Calculated properties

We ran r2SCAN on an O atom (bonded to 2 In, 1 Ga and 1 Zn; 3.52 Å from the defect) at an O vacancy holding two H (charge 0; as two H on metals; the missing O was bonded to 1 In and 2 Ga; nearest metals Ga at 1.8 Å, In at 2.2 Å, Ga at 2.4 Å, Ga at 3.4 Å and Ga at 3.8 Å) in amorphous In-Ga-Zn oxide (In:Ga:Zn = 2:3:1) (remark: not checked against measurements; a learned potential made the glass; with the core hole its sign may differ) and found that its O 1s binding energy shift in the initial-state approximation, relative to the O mean in the pristine film is 0.22 eV and its O 1s binding energy shift without final-state effects, relative to the same atom in the absence of the defect is -0.12 eV.
When an O atom (neighbours Ga at 1.80 Å (which has 4 O), Ga at 1.82 Å (3 O); 2.64 Å from the defect) at an O vacancy (charge 0; the missing O was bonded to 1 In and 2 Ga; nearest metals Ga at 1.3 Å, Ga at 1.8 Å, In at 2.4 Å, Ga at 3.3 Å and Ga at 3.6 Å) in amorphous In-Ga oxide (In:Ga = 1:5) is calculated with r2SCAN (remark: not checked against measurements; a learned potential made the glass; with the core hole its sign may differ), the O 1s binding energy shift in the initial-state approximation, relative to the O mean in the pristine film is -1.02 eV and the O 1s binding energy shift without final-state effects, relative to the same atom in the absence of the defect is -0.56 eV.
When an O atom (bonded to 3 In; 3.33 Å from the defect) at an O vacancy holding one H (charge +1; as H on metal; the missing O was bonded to 3 In and 1 Ga; nearest metals Ga at 2.0 Å, In at 2.1 Å, In at 2.2 Å, In at 2.4 Å and In at 3.6 Å) in amorphous indium-gallium oxide (3:1 In:Ga) is calculated with r2SCAN (remark: not checked against measurements; a learned potential made the glass; without the cell's charged background, about 0.2 eV higher per unit of positive charge; with the core hole its sign may differ), the O 1s binding energy shift in the initial-state approximation, relative to the O mean in the pristine film is -0.12 eV and the O 1s binding energy shift without final-state effects, relative to the same atom in the absence of the defect is 0.18 eV.
When an O atom (bonded to 4 Zn; to 3 Zn without the defect; 2.50 Å from the defect) at an O vacancy holding two H (charge 0; as two H on metals; the missing O was bonded to 1 Ga and 2 Zn; nearest metals Ga at 1.8 Å, Zn at 2.0 Å, Zn at 2.1 Å, Zn at 2.8 Å and Zn at 3.7 Å) in amorphous Ga-Zn oxide (Ga:Zn = 1:1) is calculated with r2SCAN (remark: not checked against measurements; a learned potential made the glass; with the core hole its sign may differ), the O 1s binding energy shift in the initial-state approximation, relative to the O mean in the pristine film is -0.63 eV and the O 1s binding energy shift without final-state effects, relative to the same atom in the absence of the defect is 0.17 eV.
When an O atom (bonded to 2 In and 2 Zn; 3.15 Å from the defect) at an O vacancy (charge 0; the missing O was bonded to 1 In and 3 Zn; nearest metals Zn at 1.7 Å, Zn at 1.7 Å, Zn at 1.7 Å, In at 2.5 Å and In at 3.4 Å) in amorphous In-Zn oxide (In:Zn = 1:5) is calculated with r2SCAN (remark: not checked against measurements; a learned potential made the glass; with the core hole its sign may differ), the O 1s binding energy shift in the initial-state approximation, relative to the O mean in the pristine film is 0.13 eV and the O 1s binding energy shift without final-state effects, relative to the same atom in the absence of the defect is 0.09 eV.
We ran r2SCAN on an O atom (bonded to 1 In, 1 Ga and 1 Zn; 3.59 Å from the defect) at interstitial H (charge +1; as a hydroxyl; nearest metals Ga at 2.4 Å, Zn at 2.5 Å, Ga at 2.7 Å, Zn at 2.8 Å and In at 2.9 Å) in amorphous indium gallium zinc oxide with an atomic ratio of In:Ga:Zn = 1:1:2 (remark: not checked against measurements; a learned potential made the glass; without the cell's charged background, about 0.2 eV higher per unit of positive charge; with the core hole its sign may differ) and found that its O 1s binding energy shift in the initial-state approximation, relative to the O mean in the pristine film is 0.26 eV and its O 1s binding energy shift without final-state effects, relative to the same atom in the absence of the defect is 0.07 eV.
We ran r2SCAN on an O atom (bonded to 2 In and 2 Zn; 3.39 Å from the defect) at an O vacancy holding two H (charge 0; as two H on metals; the missing O was bonded to 2 In, 1 Ga and 1 Zn; nearest metals Zn at 2.1 Å, Ga at 2.1 Å, In at 2.2 Å, In at 2.3 Å and In at 3.4 Å) in amorphous indium gallium zinc oxide with an atomic ratio of In:Ga:Zn = 5:1:3 (remark: not checked against measurements; a learned potential made the glass; with the core hole its sign may differ) and found that its O 1s binding energy shift in the initial-state approximation, relative to the O mean in the pristine film is 0.29 eV and its O 1s binding energy shift without final-state effects, relative to the same atom in the absence of the defect is 0.05 eV.
We ran r2SCAN on an O atom (bonded to 3 Ga; 3.86 Å from the defect) at interstitial H (charge -1; as H on metal; nearest metals Ga at 1.6 Å, Ga at 2.7 Å, Zn at 3.0 Å, Zn at 3.0 Å and Ga at 3.1 Å) in amorphous Ga-Zn oxide (Ga:Zn = 2:1) (remark: not checked against measurements; a learned potential made the glass; usually not the lowest form at this charge; without the cell's charged background, about 0.2 eV higher per unit of positive charge; with the core hole its sign may differ) and found that its O 1s binding energy shift in the initial-state approximation, relative to the O mean in the pristine film is 0.50 eV and its O 1s binding energy shift without final-state effects, relative to the same atom in the absence of the defect is 0.09 eV.
We ran r2SCAN on an O atom (bonded to 2 In and 1 Ga; 3.71 Å from the defect) at interstitial H (charge +1; as a hydroxyl; nearest metals In at 2.5 Å, In at 2.7 Å, Ga at 2.7 Å, In at 2.7 Å and In at 2.9 Å) in amorphous In-Ga oxide (In:Ga = 2:1) (remark: not checked against measurements; a learned potential made the glass; without the cell's charged background, about 0.2 eV higher per unit of positive charge; with the core hole its sign may differ) and found that its O 1s binding energy shift in the initial-state approximation, relative to the O mean in the pristine film is -0.40 eV and its O 1s binding energy shift without final-state effects, relative to the same atom in the absence of the defect is 0.08 eV.
We ran r2SCAN on an O atom (bonded to 2 In and 2 Zn; 3.27 Å from the defect) at an O vacancy holding one H (charge +1; as H on metal; the missing O was bonded to 1 In and 2 Zn; nearest metals Zn at 1.7 Å, Zn at 1.9 Å, In at 2.2 Å, Zn at 3.3 Å and Zn at 3.5 Å) in amorphous indium-zinc oxide (1:1 In:Zn) (remark: not checked against measurements; a learned potential made the glass; without the cell's charged background, about 0.2 eV higher per unit of positive charge; with the core hole its sign may differ) and found that its O 1s binding energy shift in the initial-state approximation, relative to the O mean in the pristine film is 0.25 eV and its O 1s binding energy shift without final-state effects, relative to the same atom in the absence of the defect is 0.12 eV.
When an O atom (bonded to 1 In, 1 Ga and 1 Zn; to 1 In, 1 Ga and 2 Zn without the defect; 3.40 Å from the defect) at an O vacancy (charge +2; the missing O was bonded to 3 In and 1 Zn; nearest metals Zn at 2.4 Å, In at 2.4 Å, In at 2.5 Å, In at 2.7 Å and In at 2.9 Å) in amorphous indium gallium zinc oxide with an atomic ratio of In:Ga:Zn = 1:3:6 is calculated with r2SCAN (remark: not checked against measurements; a learned potential made the glass; includes a lasting rearrangement of the glass; without the cell's charged background, about 0.2 eV higher per unit of positive charge; with the core hole its sign may differ), the O 1s binding energy shift in the initial-state approximation, relative to the O mean in the pristine film is 0.12 eV and the O 1s binding energy shift without final-state effects, relative to the same atom in the absence of the defect is -0.03 eV.
We ran r2SCAN on an O atom (bonded to 3 Ga; 3.25 Å from the defect) at an O vacancy with one H 2.0 Å away (charge -1; as H on metal; the missing O was bonded to 1 In and 2 Ga; the metals nearest to the vacant site are Ga at 1.5 Å, In at 1.6 Å, Ga at 2.3 Å, Ga at 3.3 Å and Zn at 3.6 Å) in amorphous indium gallium zinc oxide with an atomic ratio of In:Ga:Zn = 1:4:1 (remark: not checked against measurements; a learned potential made the glass; metals trap two of the electrons, and in HSE06 such forms are almost never as stable as charge +1; without the cell's charged background, about 0.2 eV higher per unit of positive charge; with the core hole its sign may differ) and found that its O 1s binding energy shift in the initial-state approximation, relative to the O mean in the pristine film is -0.28 eV and its O 1s binding energy shift without final-state effects, relative to the same atom in the absence of the defect is 0.03 eV.
When an O atom (bonded to 2 In and 2 Zn; to 2 In and 3 Zn without the defect; 3.14 Å from the defect) at an O vacancy (charge 0; the missing O was bonded to 2 In and 2 Zn; nearest metals Zn at 2.1 Å, Zn at 2.2 Å, In at 2.3 Å, In at 2.6 Å and Zn at 3.3 Å) in amorphous indium-zinc oxide (1:2 In:Zn) is calculated with r2SCAN (remark: not checked against measurements; a learned potential made the glass; with the core hole its sign may differ), the O 1s binding energy shift in the initial-state approximation, relative to the O mean in the pristine film is -0.43 eV and the O 1s binding energy shift without final-state effects, relative to the same atom in the absence of the defect is 0.18 eV.
We ran r2SCAN on an O atom (bonded to 1 In, 1 Ga and 1 Zn; 3.50 Å from the defect) at an O vacancy holding one H (charge -1; as H on metal; the missing O was bonded to 2 In and 2 Zn; nearest metals Zn at 1.7 Å, Zn at 1.9 Å, In at 2.4 Å, Zn at 2.5 Å and Ga at 3.2 Å) in amorphous indium gallium zinc oxide with an atomic ratio of In:Ga:Zn = 3:1:1 (remark: not checked against measurements; a learned potential made the glass; it may ionize in a larger cell; metals trap two of the electrons, and in HSE06 such forms are almost never as stable as charge +1; includes a lasting rearrangement of the glass; without the cell's charged background, about 0.2 eV higher per unit of positive charge; with the core hole its sign may differ) and found that its O 1s binding energy shift in the initial-state approximation, relative to the O mean in the pristine film is -0.39 eV and its O 1s binding energy shift without final-state effects, relative to the same atom in the absence of the defect is -0.52 eV.
We ran r2SCAN on an O atom (bonded to 3 Ga; 2.70 Å from the defect) at an O vacancy (charge 0; the missing O was bonded to 3 Ga; nearest metals Ga at 1.4 Å, Ga at 1.6 Å, Ga at 2.6 Å, Ga at 3.3 Å and Ga at 3.3 Å) in amorphous Ga-Zn oxide (Ga:Zn = 5:1) (remark: not checked against measurements; a learned potential made the glass; includes a lasting rearrangement of the glass; with the core hole its sign may differ) and found that its O 1s binding energy shift in the initial-state approximation, relative to the O mean in the pristine film is 0.11 eV and its O 1s binding energy shift without final-state effects, relative to the same atom in the absence of the defect is 0.09 eV.
When an O vacancy holding one H (charge -1; with two electrons trapped on metals) in amorphous In2O3 is calculated with r2SCAN (remark: not checked against measurements; a learned potential made the glass; without the cell's charged background, about 0.2 eV higher per unit of positive charge; with the core hole its sign may differ; most sites may ionize in a larger cell; some sites aren't minima in HSE06; some sites include a lasting rearrangement of the glass; most sites are probably less stable than at charge +1), the average over 9 defect sites of the mean initial-state O 1s core-level binding-energy shift of O atoms within 4 Å of the defect, relative to the same atoms without the defect is -0.03 eV, the initial-state chemical shift of the O 1s binding energy (average for neighbouring O atoms up to 4 Å from the defect, relative to their own defect-free values, lower end of the range over 9 sites) is -0.10 eV and the highest of 9 per-site averages of the initial-state O 1s XPS binding energy shift for oxygen within 4 Å of the defect, with respect to the same atoms in its absence is 0.03 eV.
We ran r2SCAN on an O atom (bonded to 3 Ga; 3.95 Å from the defect) (the lower in shift of 2 such) at interstitial H (charge +1; as a hydroxyl; nearest metals Ga at 2.4 Å, Ga at 2.5 Å, Ga at 2.7 Å, Ga at 3.0 Å and Ga at 3.5 Å) in amorphous form of Ga₂O₃ (remark: not checked against measurements; a learned potential made the glass; includes a lasting rearrangement of the glass; without the cell's charged background, about 0.2 eV higher per unit of positive charge; with the core hole its sign may differ) and found that its O 1s binding energy shift in the initial-state approximation, relative to the O mean in the pristine film is -0.44 eV and its O 1s binding energy shift without final-state effects, relative to the same atom in the absence of the defect is -0.02 eV.
When an O atom (bonded to 2 In and 2 Zn; 3.78 Å from the defect) at an O vacancy with one H 2.6 Å away (charge -1; as H on metal; the missing O was bonded to 2 In and 2 Zn; the metals nearest to the vacant site are In at 1.6 Å, In at 2.0 Å, Zn at 2.2 Å, Zn at 2.3 Å and Ga at 3.4 Å) in a-InGaZnO₄ at a low density of 5.24 g/cm³ is calculated with r2SCAN (remark: not checked against measurements; a learned potential made the glass; metals trap two of the electrons, and in HSE06 such forms are almost never as stable as charge +1; without the cell's charged background, about 0.2 eV higher per unit of positive charge; with the core hole its sign may differ), the O 1s binding energy shift in the initial-state approximation, relative to the O mean in the pristine film is -0.45 eV and the O 1s binding energy shift without final-state effects, relative to the same atom in the absence of the defect is -0.15 eV.
We ran r2SCAN on an O atom (bonded to 1 In and 2 Zn; to 1 In and 3 Zn without the defect; 3.48 Å from the defect) at an O vacancy (charge +2; the missing O was bonded to 1 In, 1 Ga and 2 Zn; nearest metals Zn at 2.1 Å, Zn at 2.3 Å, In at 2.4 Å, Ga at 2.4 Å and Zn at 3.3 Å) in amorphous In-Ga-Zn oxide (In:Ga:Zn = 2:1:3) (remark: not checked against measurements; a learned potential made the glass; without the cell's charged background, about 0.2 eV higher per unit of positive charge; with the core hole its sign may differ) and found that its O 1s binding energy shift in the initial-state approximation, relative to the O mean in the pristine film is -0.60 eV and its O 1s binding energy shift without final-state effects, relative to the same atom in the absence of the defect is -0.15 eV.
We ran r2SCAN on an O atom (bonded to 4 Zn; to 1 Ga and 3 Zn without the defect; 2.96 Å from the defect) at interstitial H (charge -1; as H on metal; nearest metals Ga at 1.5 Å, Ga at 2.6 Å, Zn at 2.9 Å, Zn at 3.0 Å and Ga at 3.1 Å) in amorphous gallium-zinc oxide (1:2 Ga:Zn) (remark: not checked against measurements; a learned potential made the glass; usually not the lowest form at this charge; includes a lasting rearrangement of the glass; without the cell's charged background, about 0.2 eV higher per unit of positive charge; with the core hole its sign may differ) and found that its O 1s binding energy shift in the initial-state approximation, relative to the O mean in the pristine film is -0.40 eV and its O 1s binding energy shift without final-state effects, relative to the same atom in the absence of the defect is -0.98 eV.
When an O atom (bonded to 3 Ga; 3.17 Å from the defect) at an O vacancy (charge +2; the missing O was bonded to 2 Ga and 1 Zn; nearest metals Zn at 2.1 Å, Ga at 2.3 Å, Ga at 2.9 Å, Ga at 3.0 Å and Zn at 3.7 Å) in amorphous indium gallium zinc oxide with an atomic ratio of In:Ga:Zn = 1:2:1 is calculated with r2SCAN (remark: not checked against measurements; a learned potential made the glass; without the cell's charged background, about 0.2 eV higher per unit of positive charge; with the core hole its sign may differ), the O 1s binding energy shift in the initial-state approximation, relative to the O mean in the pristine film is -0.24 eV and the O 1s binding energy shift without final-state effects, relative to the same atom in the absence of the defect is -0.10 eV.
When an O atom (bonded to 1 In, 2 Ga and 1 Zn; 2.83 Å from the defect) at an O vacancy holding one H (charge -1; as H on metal; the missing O was bonded to 2 In, 1 Ga and 1 Zn; nearest metals Ga at 2.1 Å, In at 2.1 Å, Zn at 2.5 Å, In at 2.5 Å and In at 3.6 Å) in amorphous In-Ga-Zn oxide (In:Ga:Zn = 3:2:1) is calculated with r2SCAN (remark: not checked against measurements; a learned potential made the glass; metals trap two of the electrons, and in HSE06 such forms are almost never as stable as charge +1; includes a lasting rearrangement of the glass; without the cell's charged background, about 0.2 eV higher per unit of positive charge; with the core hole its sign may differ), the O 1s binding energy shift in the initial-state approximation, relative to the O mean in the pristine film is 1.20 eV and the O 1s binding energy shift without final-state effects, relative to the same atom in the absence of the defect is 0.08 eV.
We ran r2SCAN on an O atom (bonded to 1 Ga and 2 Zn; 3.16 Å from the defect) at an O vacancy (charge +2; the missing O was bonded to 2 In and 2 Zn; nearest metals Zn at 2.2 Å, Zn at 2.2 Å, Ga at 2.7 Å, In at 2.8 Å and In at 2.9 Å) in amorphous indium gallium zinc oxide with an atomic ratio of In:Ga:Zn = 1:1:4 (remark: not checked against measurements; a learned potential made the glass; without the cell's charged background, about 0.2 eV higher per unit of positive charge; with the core hole its sign may differ) and found that its O 1s binding energy shift in the initial-state approximation, relative to the O mean in the pristine film is -0.15 eV and its O 1s binding energy shift without final-state effects, relative to the same atom in the absence of the defect is 0.08 eV.
We ran r2SCAN on an O atom (of a hydroxyl; neighbours Zn at 2.10 Å (which has 4 O), In at 2.25 Å (5 O), In at 2.28 Å (6 O); H at 0.973 Å; 0.97 Å from the defect) at interstitial H (charge -1; as a hydroxyl; nearest metals Zn at 2.3 Å, In at 2.6 Å, In at 2.6 Å, Zn at 2.9 Å and In at 3.0 Å) in amorphous indium gallium zinc oxide with an atomic ratio of In:Ga:Zn = 4:1:1 (remark: not checked against measurements; a learned potential made the glass; it may ionize in a larger cell; metals trap two of the electrons, and in HSE06 such forms are almost never as stable as charge +1; without the cell's charged background, about 0.2 eV higher per unit of positive charge; with the core hole its sign may differ) and found that its O 1s binding energy shift in the initial-state approximation, relative to the O mean in the pristine film is 0.94 eV and its O 1s binding energy shift without final-state effects, relative to the same atom in the absence of the defect is 0.53 eV.